r2SCAN on HSE06 geometries run on diamond cubic Si (Fd-3m), Mn at a substitutional site, charge -1, spin 2, about Cs symmetry, nucleus: Si with 4 Si at 2.32 to 2.36 Å, 3.92 Å from the atom with the most spin, mean of 2 alike (remark: may be spin-contaminated; the isotropic part lacks core polarization) finished: ²⁹Si isotropic hyperfine coupling constant = -6.05 MHz, ²⁹Si anisotropic hyperfine parameter b (with A∥ = a + 2b) = -0.63 MHz
PBEsol on HSE06 geometries run on 4H-SiC (P6_3mc), As at the Si position next to a C monovacancy, 4H polytype, charge 0, spin 1/2, on the hexagonal site of Si and the quasi-cubic site of C, about Cs symmetry, nucleus: Si with 4 C at 1.88 to 1.90 Å, 3.06 Å from the atom with the most spin, mean of 2 alike (remark: the isotropic part lacks core polarization) finished: ²⁹Si isotropic hyperfine coupling constant = -27.7 MHz, ²⁹Si anisotropic hyperfine parameter b (with A∥ = a + 2b) = -2.83 MHz
r2SCAN on HSE06 geometries run on β-Si3N4, B at the Si position next to P at the Si position, charge -1, spin 1/2, about C1 symmetry, nucleus: Si with 4 N at 1.75 to 1.79 Å, 2.52 Å from the atom with the most spin (remark: this charge is never the stable one; the isotropic part lacks core polarization) finished: ²⁹Si isotropic hyperfine coupling constant = -8.21 MHz, ²⁹Si anisotropic hyperfine parameter b (with A∥ = a + 2b) = -10.9 MHz